Calculated properties

LDA run on SrMnSb2(100) slab (space group P4/nmm, no. 129), 8.7 Å thick film (remark: not the ground state) finished: mean density of states in a window of roughly ±0.2 eV centred on E_F = 0.720 states/eV per atom, spin polarization near E_F = 7.96 %, max. atomic spin moment m_s = 2.545 μ_B